DFT results

Compound	Space group	Method	Remark	Result
GeSe	P6₃/mmc, no. 194	MACE-MPA-0 (machine-learned potential)	doubtful: it includes the strain energy of another functional's geometry	energy relative to the rock-salt phase 29.33 meV atom⁻¹
In₃Pd₈Sn	P-6m2, no. 187	PBEsol	doubtful: it includes the strain energy of another functional's geometry	ΔE_f -0.49 eV/atom